| compound | case | theory | remark | ionisation energy of the positively polarised face [eV] | ionization potential of the negatively polarized surface [eV] | EA (positive polar face) [eV] | electron affinity of the negative polar surface [eV] | calculated E_gap (counting any surface states) [eV] |
|---|---|---|---|---|---|---|---|---|
| vacuum-separated Hf0.5Zr0.5O2 (011) slab containing 8 cation planes and constructed from the non-centrosymmetric orthorhombic structure (space group Pca2_1) | polar axis c, Hf and Zr in alternate planes, with 2 × (F⁻ added on the positive face and O replaced by F on the negative face) per 37 Å² cell, faces named by its polarization as cut | r2SCAN+rVV10 | not checked against measurements; the film left that phase as it relaxed, and what it became depends on the search; the k-mesh can miss a band edge | 6.14 | 6.14 | 1.87 | 1.87 | 4.27 |